Calculated properties

[optB88-vdW//r2SCAN+rVV10] bare (100) face of TiN, inhibitor layer of butylamine (bound by BuNH2 → C4H10N* + ½ H2), 1.78 nm² cell (remark: r2SCAN+rVV10 missed its lab check on layers' densities and losses; its electronic state is in doubt): reaction energy per additional molecule on increasing the coverage from 5.6 to 6.2 nm⁻² = 0.07 eV